At the r²SCAN level, InClF₂ (P4₂/mnm, #136) shows a 2p orbital population per F atom (occupied states) of 5.6 and an occupied F 2p band centre relative to the VBM of -2.86 eV.